A sodium atom occupying a calcium lattice site in Al2CaLaSi2 [P-3m1, trigonal] (1 in 4) was studied in HISS, where its average DOS within approximately ±0.4 eV of the Fermi level equals 0.334 states/eV per atom. AgGaSeTe [I212121, orthorhombic] was studied in DFT-PBEsol, where its enthalpy of formation equals -0.28 eV atom⁻¹. Within DFT-PBEsol, LaRh2P2 [I4/mmm] is found to have a V/N of 16.5 A^3/atom. Neutral tin on the hafnium site (site 2 of 2) in Hf2S8SnTi [P3m1, trigonal] (36-atom cell, from the pure elements) was studied in DFT-PBEsol (remark: doubtful: it includes the strain energy of another functional's geometry), where its ΔEf equals 4.59 eV. Within DFT-PBEsol, GaSn7Si6Ge10 [P1] (far pair) (remark: doubtful) is found to have an average DOS within approximately ±0.4 eV of the Fermi level of 0.125 states/eV per atom. The (001) surface of As2Ba5 [C2/c, monoclinic] (4.3 Å film) was studied in hybrid DFT (HSE06) (remark: doubtful: it includes the strain energy of another functional's geometry), where its E_surf equals 0.32 J m⁻². The (010) surface of AlBiCa2O6 [P21/c, monoclinic] (5.6 Å film) was studied in r²SCAN+D3(BJ)-ATM, where its E_surf equals 1.37 J m⁻². Within PBEsol+D3(BJ), a sheet of Bi2Sb4Se4Te5 [Cm] (1 layer) (remark: doubtful) is found to have an electron affinity (EA) of 4.42 eV. The (0001) surface of Cl6K2Nb [P-3m1, trigonal] (11.3 Å film) was studied in DFT (r2SCAN), where its calculated band-gap energy equals 0.00 eV. Within r²SCAN+D3(BJ)-ATM+SOC, the (101) surface of GaKPo2 [I4/mcm, tetragonal] (8.2 Å film) (remark: doubtful: it includes the strain energy of another functional's geometry) is found to have an E_surf of 0.34 J m⁻². Within r²SCAN+rVV10, a titanium atom occupying a hafnium lattice site in MgZn2-type HfMn2 (1 in 12) (remark: doubtful) is found to have an average DOS within approximately ±0.4 eV of the Fermi level of 0.749 states/eV per atom, a spin polarisation near the Fermi level of -23.70 %, a total magnetic moment per cell of 58.78 μB and a maximum local spin moment of 3.265 μB. Si substituting for O in ilmenite-type LiNbO3 [R-3] (1 in 24) was studied in hybrid DFT (HSE06), where its substitution energy E_sub equals 7.12 eV. Within DFT-PBEsol, the (10-10) surface of Pd2SiY [P63/mmc, hexagonal] (3.7 Å film) is found to have an average DOS within approximately ±0.2 eV of the Fermi level of 0.698 states/eV per atom. Within PET-OMat-S (machine-learned potential), a gold atom occupying a copper lattice site in Cu2H3KO10S2 [C2/m, monoclinic] (1 in 4) is found to have a substitution energy E_sub of 1.71 eV. Within SevenNet-l3i5 (machine-learned potential), a neutral Zn-on-Ga antisite in AgZnGaSe3 [Cm] (36-atom cell, from the pure elements) is found to have a ΔEf of 0.29 eV. Within DFT (LDA), Co4NiRu [Amm2, orthorhombic] is found to have an average DOS within approximately ±0.2 eV of the Fermi level of 1.284 states/eV per atom, a spin polarisation near the Fermi level of -6.15 % and a maximum local spin moment of 1.589 μB. Within HISS, the (110) surface of Al2CuNi [Fm-3m, cubic] (6.2 Å film) is found to have an average DOS within approximately ±0.2 eV of the Fermi level of 0.273 states/eV per atom. A cobalt atom occupying a ruthenium lattice site in Ga3Mg3Ru2 [P-62m, hexagonal] (1 in 6) was studied in mBEEF (remark: doubtful: it includes the strain energy of another functional's geometry), where its substitution energy E_sub equals 0.64 eV. Within DFT (r2SCAN), Fe4TiZn40Zr [F-43m, cubic] is found to have an average DOS within approximately ±0.4 eV of the Fermi level of 0.303 states/eV per atom, a VRH shear modulus G of 66.49 GPa, a Young's modulus (Voigt–Reuss–Hill average) of 167.2 GPa, an E_mix (ref. ZrFe2Zn20 and TiFe2Zn20, both Fd-3m) of -0.086 meV/atom, a Poisson's ratio (Voigt–Reuss–Hill average) of 0.257 and a polycrystalline longitudinal sound velocity of 5.135 km/s. Within DFT (r2SCAN), a neutral missing gallium atom (site 2 of 2) in ordered Ga0.75Al0.25Sb [C2221, orthorhombic] (32-atom cell, from the pure elements) (remark: doubtful) is found to have a ΔEf of 2.78 eV. Within rVV10, CdClI [P21/m, monoclinic] is found to have a calculated band-gap energy of 1.94 eV. A neutral H interstitial in Gd5Sb3 [P63/mcm] (32-atom cell) was studied in DFT-PBEsol, where its largest displacement magnitude among host-lattice atoms equals 0.009 angstrom. Within SCAN+rVV10, an iron atom occupying a cobalt lattice site in CoInSc3 [P63/mmc, hexagonal] (1 in 6) is found to have an average DOS within approximately ±0.4 eV of the Fermi level of 0.809 states/eV per atom. A sulfur atom occupying a selenium lattice site in tetradymite-type Sb2SeTe2 [R-3m, rhombohedral] (1 in 13) was studied in DFT (LDA) (remark: doubtful: it includes the strain energy of another functional's geometry), where its substitution energy E_sub equals -0.11 eV. Within DFT (r2SCAN), Ge substituting for Sn in Cd2SnO4 [Pbam] (1 in 4) is found to have a substitution energy E_sub of 0.39 eV. The (110) surface of CoNb2Rh [P4/mmm, tetragonal] (7.9 Å film) was studied in DFT-PBEsol, where its average DOS within approximately ±0.2 eV of the Fermi level equals 1.091 states/eV per atom. The (010) surface of Ag5Au7 [C2/m, monoclinic] (13.0 Å film) was studied in DFT-PBEsol, where its E_surf equals 1.24 J m⁻². Within r²SCAN+D4, a neutral missing arsenic atom (site 3 of 3) in As8Ga9N [P31m, trigonal] (36-atom cell, from the pure elements) is found to have a ΔEf of 3.13 eV. A neutral Ni vacancy (site 3 of 3) in Ni5Zn4In [P4/mmm] (40-atom cell, from the pure elements) was studied in DFT (r2SCAN), where its ΔEf equals 0.36 eV. The (010) surface of S2SnSr [Cm, monoclinic] (11.7 Å film) was studied in hybrid DFT (HSE06), where its E_surf equals 0.16 J m⁻². Within HISS, the (10-10) surface of W6Ag [R-3] (10.3 Å film) is found to have a calculated band-gap energy of 0.00 eV. Within hybrid DFT (HSE06), a selenium atom occupying a sulfur lattice site (6-fold site) in La3NOS2 [C2/m, monoclinic] (1 in 8) (remark: doubtful: it includes the strain energy of another functional's geometry) is found to have a substitution energy E_sub of 0.19 eV.